Calculated properties

transition-state theory with Eckart tunneling on ωB97M-V//ωB97X-D3(BJ) predicts that the gas-phase silylation SiH2I2 + SiHCl3 → SiH2ISiCl3 + HI (remark: not checked against measurements) has a common logarithm of the high-pressure limiting rate coefficient in cm³ molecule⁻¹ s⁻¹ at 100 °C of -48.3, a common logarithm of the high-pressure limiting rate coefficient in cm³ molecule⁻¹ s⁻¹ at 200 °C of -41.2, a common logarithm of the high-pressure limiting rate coefficient in cm³ molecule⁻¹ s⁻¹ at 300 °C of -36.6 and a common logarithm of the high-pressure limiting rate coefficient in cm³ molecule⁻¹ s⁻¹ at 400 °C of -33.3.

PBEsol ΔSCF on r2SCAN+rVV10 geometries predicts that a surface W atom (bonded to 10 W, and to O and C of the adsorbate; 0.1 Å above the adsorbate-free surface's top heavy atom; one of 5 alike) beside the adsorbed product of the step W(CO)5* → W(CO)4* + CO* (earlier: W(CO)6 dissociates at its bond to CO) on clean (110) surface of tungsten (surface coverage 0.88 nm⁻²) (remark: its lab check passed, but had no case like this; the product may have lower forms) has a BE(W 4f7/2) relative to the Fermi edge with single-line experimental calibration of 31.55 eV and a W 4f7/2 core-level shift with respect to the substrate line of 0.16 eV.

r2SCAN+rVV10 predicts that the etch step (*Si)2(*SiH)SiH + F2(g) → (*Si)(*SiH)SiHF + *SiF (F2 breaking the Si-Si back bond; doped with P; P in place of a subsurface Si, two bonds from the site) on (100) silicon with a 2×1 dimer reconstruction and every dimer atom singly H-terminated (computational cell spanning 1.18 nm² in the surface plane) (remark: not checked against measurements; a state is metallic, and so sensitive to the k-mesh) has a relative energy of the product at the best site found (separated reactants as zero) of -6.95 eV.

PBE0-D4//rev-vdW-DF2 gives solid Al(hfac)(Me)2 (ordered model of a disordered molecular solid, space group I41/a, 8 formula units in the primitive cell, assumed isostructural with the indium analog) (remark: the same calculation in rev-vdW-DF2 missed its lab check on differences between like compounds) an electronic sublimation energy (no vibrational corrections) of 55.2 kJ/mol, a sublimation enthalpy at 298 K, estimated as the static lattice energy magnitude minus 2RT of 50.3 kJ/mol and a D4 London dispersion contribution to the sublimation energy (no vibrations) of 67.8 kJ/mol.

r²SCAN gives Pb on Cd's site in zinc-blende CdTe (F-43m) (net spin 0 μB at charge +2 and 1 μB at charge +1) (remark: one charge would lose its carrier to a band; from an extrapolated curve; such barriers missed their lab check, and real ones can be far lower) a classical thermal barrier for electron capture from the 1D configuration-coordinate model, starting charge state +2 of 1.03 eV.

a collision-limit estimate on CCSD(T)//PBE0-D3(BJ) gives the gas-phase reaction Ir(allyl)(CO)3 → Ir(CO)3 + allyl (remark: not checked against measurements; the program warned about an electronic state) an upper-bound log10 k(p→∞) at 400 °C, with k in s⁻¹ of -1.1.

LAK on r2SCAN geometries gives an O atom (bonded to 3 In; 2.36 Å from the defect) at interstitial H (charge +1; as a hydroxyl; nearest metals In at 2.5 Å, In at 2.6 Å, In at 2.6 Å, In at 3.0 Å and In at 3.4 Å) in amorphous In2O3 (remark: such values missed their lab check; a learned potential made the glass; the sign means little, as η is near 1) an electric quadrupole coupling constant C_Q of the O-17 nucleus of 4.23 MHz.

r2SCAN ΔSCF on r2SCAN+rVV10 geometries predicts that a Cl atom (in Cl3Ti; bonded to Ti) of the adsorbed product of the step TiCl3* → TiCl2* + Cl* (earlier: TiCl4 dissociates at its bond to Cl) on HfO<sub>2</sub>(-111) (monoclinic, clean surface) (surface coverage 0.76 nm⁻²) (remark: not checked against measurements; the product may have lower forms) has a Cl 2p3/2 binding energy shift relative to Cl bonded to Ti in gas-phase TiCl<sub>4</sub> of -2.04 eV, an initial-state term of ΔE<sub>B</sub>(Cl 2p3/2) relative to Cl attached to Ti in TiCl<sub>4</sub> gas of -0.97 eV and a Cl 2p3/2 core-level shift minus its initial-state part, relative to Cl bonded to Ti in gas-phase TiCl<sub>4</sub> of -1.07 eV.

optB88-vdW//rev-vdW-DF2 predicts that splitting of HfH(NH<sub>2</sub>)Cl* into HfHCl* + NH<sub>2</sub>* on the mixed hafnium/nitrogen-terminated HfN(100) surface (remark: the same calculation in rev-vdW-DF2 missed its lab check) has a reaction barrier measured from the adsorbed reactant of 1.16 eV.

LDA predicts that a parallel bilayer of CdI2-type ZnBr2 on HfSe2 in AbC CaB stacking (stacking notation starts at the bottom, capitals mark anions, common in-plane lattice imposed on the layers) (remark: not checked against measurements) has a relative stacking energy (AbC AbC taken as zero) of 59.23 meV per unit cell, a vdW gap d<sub>vdW</sub> (atomic plane to atomic plane) of 3.658 angstrom and a potential step (top vacuum minus bottom vacuum) of 143.6 mV.

rev-vdW-DF2 gives adsorbed O<sub>3</sub> on Ru(0001) bearing 2.0 preadsorbed trimethylenemethane (tmm) units per nm² (1.02 nm² cell, tmm: trimethylenemethane) (remark: this method missed its lab check on clean surfaces; an adsorbed state may be short-lived; it may split as it lands) an adsorbate binding energy (negative = attractive) of -3.19 eV.

TASK gives a Ga vacancy near the HfO<sub>2</sub>/GaN(0001) interface (GaN side of interface 2, the N-face (000-1) of GaN facing HfO<sub>2</sub>, 4.2 Å in, 4 N neighbours) (remark: one site in one model; the defect moves or rebonds away from this site; includes a wider rearrangement of the stack; the same calculation in HSE06 missed its lab check) an E<sub>t</sub> − E<sub>v</sub> (+3/-1), GaN of 0.74 eV.

r2SCAN+rVV10 gives the surface obtained from hydroxylated MgO(111) (13.1 bridging OH per nm²) by 13.1 OH-to-F substitutions per nm² (simulation cell with a 0.92 nm² cross-section parallel to the surface) a mean net atomic charge (Bader) before modification, surface Mg that gains 3 added F neighbors of 1.75 e, an avg. Bader partial charge, surface Mg carrying 3 added F, after modification of 1.76 e, a mean Mg–O back-bond length before modification, for back bonds that stay intact, surface Mg bonded to 3 of the added F of 2.102 angstrom and a mean Mg–O back-bond length after modification, intact back bonds of surface Mg bonded to 3 added F of 2.100 angstrom.

DD-r2SCAN predicts that the (C<sub>Si</sub>–Mg<sub>Si</sub>) defect complex in 4H-carborundum (kk configuration on Si sites, total magnetic moment 1 μ_B for q = -1 and 0 μ_B for q = -2) has a (-/2-) double acceptor level above the valence band of 1.70 eV and a (-/2-) double acceptor level below the conduction band of 1.80 eV.

r²SCAN gives diffusion of the pair of substitutional P and a vacancy on Ti sites along the (113) twin boundary in C54 TiSi2 (with a the shortest axis and c the longest) (remark: not checked against measurements; a path might leave an antisite behind; may depend on the cell's width; a lower path may exist) an E<sub>m</sub> (in-plane, ⊥ [1-10]) of 4.66 eV.

HSE06-D3(BJ)//r2SCAN+rVV10 with a ωB97M-V cluster correction gives the reaction Ge-H* + TiCl4 → Ge-Cl* + TiHCl3 (ligand's swap with surface hydrogen) on H-saturated Ge(100)-(2×1) dimer surface, one H per dimer atom (cell cross-section 1.28 nm² parallel to the surface) (remark: not checked against measurements) a transition-state energy relative to the adsorbed state of 1.15 eV, a transition-state energy relative to the separated reactants of 0.55 eV, a ΔE‡_rev (adsorbed products) of 0.27 eV and a max(E<sub>j</sub> − E<sub>i</sub>) over all states i and later states j of the reaction path, including the desorbed state of 1.49 eV.

r2SCAN+rVV10 predicts that Re2 cluster adsorbed on monolayer MoSe<sub>2</sub> (lowest-energy 3D or upright configuration) has a shortest Re-Re bond length in the cluster of 2.16 angstrom, a minimum distance to surface Se atoms of 2.44 angstrom, a net Bader charge of the cluster of 0.41 e, a Hirshfeld net spin population N↑ − N↓ of the cluster of 2.1 Bohr magnetons and a cluster–support adhesion energy, E<sub>adh</sub> (gas-phase cluster fixed in the adsorbed geometry as reference, positive for binding) of 2.61 eV.

G0W0@ωB97X-D3(BJ)//ωB97X-D3(BJ) predicts that gaseous InHEt (name: ethylhydridoindium) (remark: not checked against measurements) has a binding energy of the occupied level numbered 7 from the HOMO, degenerate sets counted once of 13.4 eV, a binding energy of the occupied level numbered 8 from the HOMO, degenerate sets counted once of 14.6 eV, a binding energy of the occupied level numbered 9 from the HOMO, degenerate sets counted once of 15.2 eV, a binding energy of the occupied level numbered 10 from the HOMO, degenerate sets counted once of 20.0 eV, a binding energy of the occupied level numbered 11 from the HOMO, degenerate sets counted once of 23.6 eV and a binding energy of the occupied level numbered 12 from the HOMO, degenerate sets counted once of 24.2 eV.

r2SCAN+rVV10 gives the Ta-on-W substitutional defect in unsupported monolayer 2H-WSe<sub>2</sub> subjected to 2% equibiaxial compression (remark: depends on the cell's size; a lower bound, as the guest's own compounds aren't counted; not checked against measurements) a formation energy of the neutral defect under W-rich conditions, with μ_Ta referenced to bcc Ta of -0.62 eV and a formation energy of the neutral defect under Se-rich conditions, with μ_Ta referenced to bcc Ta of -2.20 eV.

r2SCAN ΔSCF on r2SCAN+rVV10 geometries predicts that an N atom (in a molecule with no bond to the surface; bonded to H and 2 C; accepting an H bond from O) of intact adsorbed HNEt2 on amorphous SiO<sub>2</sub> surface with OH at an areal density of 4.1 nm⁻² (surface coverage 0.69 nm⁻²) (remark: its lab check passed, but had no case like this; one small patch, and a learned potential made the glass; the surface is metastable, as it has a lower form; at best metastable, as a reacted form is lower) has a BE(N 1s) relative to E<sub>vac</sub> of the surface prior to adsorption (single-line experimental calibration) of 405.09 eV.

PBE0-D3(BJ)//ωB97X-D3(BJ) predicts that the gas-phase silylation Co(Me-amd)2 + Si2H6 → Co(Me-amd)(SiH3) + SiH3N(C(CH3)(NCH3))(CH3) (Me-amd: N,N'-dimethylacetamidinate) (remark: not checked against measurements) has a H(products) − H(reactants) at 298 K of 69.0 kJ/mol.

HSE06 gives Mo on C's site in C (Fd-3m) (charge 0, spin 1, about Td symmetry, nucleus: C with 3 C at 1.50 Å and 1 Mo at 1.86 Å, 1.86 Å from the atom with the most spin, mean of 4 alike) an isotropic ¹³C hyperfine coupling constant of -14.0 MHz, a dipolar part of the ¹³C hyperfine interaction, (A∥ − A<sub>iso</sub>)/2 of 0.12 MHz, a net spin within the atom's Voronoi cell of 0.031 electrons, a net s-electron spin within the atom's projector augmented-wave sphere of -0.004 electrons and a l = 1 component of the spin population in the atom's PAW sphere of -0.026 electrons.

LAK on r2SCAN geometries gives a Zn atom (neighbours O at 1.90, 1.99 and 2.10 Å; H at 1.61 Å; nearest metal Zn at 2.63 Å; 1.61 Å from the defect) at an O vacancy holding one H (charge +1; as H on metal; the missing O was bonded to 1 In and 3 Zn; nearest metals Zn at 2.1 Å, Zn at 2.2 Å, Zn at 2.4 Å, In at 2.4 Å and Zn at 3.1 Å) in a-InZnO (In:Zn = 1:5) (remark: such values missed their lab check; a learned potential made the glass; the sign means little, as η is near 1) an electric quadrupole interaction constant C_Q(⁶⁷Zn) of -23.3 MHz and an electric field gradient asymmetry parameter of 0.96.

r2SCAN+rVV10 predicts that the removal of one surface atom as Al(g) on aluminum (100) surface, bare before adsorption, with 3.1 × 10¹⁴ S atoms/cm² adsorbed (simulation cell with a 1.27 nm² cross-section parallel to the surface) (remark: not checked against measurements; a rebuilt layer, which a real surface needn't reach; an upper bound) has an E<sub>rem</sub>, lowest value among the sites found, any ligands sourced from the surface of 4.20 eV.